DFT results

Within r²SCAN, Ge0.8Si0.2O1.22N0.52 on 1L MoS2 (remark: a learned potential made the glass; this method failed its lab check) is found to have an insulator density of 3.748 g/cm^3 and a high-frequency dielectric constant of the insulator of 3.080.

Ta0.7Ca0.3O2.05 on 1L WS2 was studied in r²SCAN (remark: a learned potential made the glass; this method failed its lab check), where its insulator density equals 6.231 g/cm^3 and its high-frequency dielectric constant of the insulator equals 3.615.

Within r²SCAN, Si0.9Al0.1O1.95 on SiGe3 (remark: a learned potential made the glass; this method failed its lab check) is found to have an insulator density of 2.259 g/cm^3 and a high-frequency dielectric constant of the insulator of 2.162.

Within r²SCAN, Hf0.8Al0.2O1.16N0.5 on InGaAs2 (remark: a learned potential made the glass; this method failed its lab check) is found to have an insulator density of 8.576 g/cm^3 and a high-frequency dielectric constant of the insulator of 4.804.

amorphous Dy0.6Hf0.4O1.7 on SiGe3 was studied in r²SCAN (remark: a learned potential made the glass; this method failed its lab check), where its insulator density equals 8.341 g/cm^3 and its high-frequency dielectric constant of the insulator equals 3.809.

Within r²SCAN, Lu0.6Ga0.4O1.09N0.27 on SiGe (remark: a learned potential made the glass; this method failed its lab check) is found to have an insulator density of 8.048 g/cm^3 and a high-frequency dielectric constant of the insulator of 4.066.

Within r²SCAN, HfO2 on GaSb (remark: a learned potential made the glass; this method failed its lab check) is found to have an insulator density of 8.912 g/cm^3 and a high-frequency dielectric constant of the insulator of 4.128.

Within r²SCAN, SiO2 on InGaAs2 (remark: a learned potential made the glass; this method failed its lab check) is found to have an insulator density of 2.308 g/cm^3 and a high-frequency dielectric constant of the insulator of 2.179.

Tm0.7Al0.3O0.91N0.39 on SiGe3 was studied in r²SCAN (remark: a learned potential made the glass; this method failed its lab check), where its insulator density equals 7.761 g/cm^3 and its high-frequency dielectric constant of the insulator equals 4.187.

HfxSi1−xO2 (x = 0.9) on Ga2AsP was studied in r²SCAN (remark: a learned potential made the glass; this method failed its lab check), where its insulator density equals 8.129 g/cm^3 and its high-frequency dielectric constant of the insulator equals 3.819.

amorphous Tm2O3 on monolayer MoSe2 was studied in r²SCAN (remark: a learned potential made the glass; this method failed its lab check), where its insulator density equals 8.942 g/cm^3 and its high-frequency dielectric constant of the insulator equals 3.737.

Within r²SCAN, AlPO4 on InGaAs2 (remark: a learned potential made the glass; this method failed its lab check) is found to have an insulator density of 2.137 g/cm^3 and a high-frequency dielectric constant of the insulator of 2.068.

Within r²SCAN, Ge0.7Si0.3O1.71N0.19 on 4H-SiC (remark: a learned potential made the glass) is found to have an insulator density of 3.362 g/cm^3 and a high-frequency dielectric constant of the insulator of 2.648.

ZrO2 on In2AsP was studied in r²SCAN (remark: a learned potential made the glass; this method failed its lab check), where its insulator density equals 5.262 g/cm^3 and its high-frequency dielectric constant of the insulator equals 4.525.

amorphous Ba0.6Si0.4O1.4 on Ge7Sn was studied in r²SCAN (remark: a learned potential made the glass; this method failed its lab check), where its insulator density equals 4.398 g/cm^3 and its high-frequency dielectric constant of the insulator equals 2.859.

amorphous Al0.6Ti0.4O1.7 on Si was studied in r²SCAN (remark: a learned potential made the glass; this method failed its lab check), where its insulator density equals 3.096 g/cm^3 and its high-frequency dielectric constant of the insulator equals 3.406.

amorphous BeO on SiGe was studied in r²SCAN (remark: a learned potential made the glass; this method failed its lab check), where its insulator density equals 2.383 g/cm^3 and its high-frequency dielectric constant of the insulator equals 2.650.

Within r²SCAN, amorphous Sc2Sn2O7 on 4H-SiC (remark: a learned potential made the glass) is found to have an insulator density of 4.872 g/cm^3 and a high-frequency dielectric constant of the insulator of 3.879.

Within r²SCAN, Si0.9Mg0.1O1.9 on 1L MoS2 (remark: a learned potential made the glass; this method failed its lab check) is found to have an insulator density of 2.335 g/cm^3 and a high-frequency dielectric constant of the insulator of 2.215.

Sr0.6Hf0.4O1.4 on Si was studied in r²SCAN (remark: a learned potential made the glass; this method failed its lab check), where its insulator density equals 6.041 g/cm^3 and its high-frequency dielectric constant of the insulator equals 3.359.

Within r²SCAN, amorphous B0.7Al0.3O1.5 on GaN (remark: a learned potential made the glass) is found to have an insulator density of 1.957 g/cm^3 and a high-frequency dielectric constant of the insulator of 2.138.

amorphous Sm0.9Ga0.1O1.5 on GaN was studied in r²SCAN (remark: a learned potential made the glass), where its insulator density equals 6.917 g/cm^3 and its high-frequency dielectric constant of the insulator equals 3.937.

Zr0.9Ga0.1O1.95 on Si was studied in r²SCAN (remark: a learned potential made the glass; this method failed its lab check), where its insulator density equals 5.135 g/cm^3 and its high-frequency dielectric constant of the insulator equals 4.337.

Within r²SCAN, In0.9P0.1O1.6 on Si (remark: a learned potential made the glass; this method failed its lab check) is found to have an insulator density of 6.199 g/cm^3 and a high-frequency dielectric constant of the insulator of 4.118.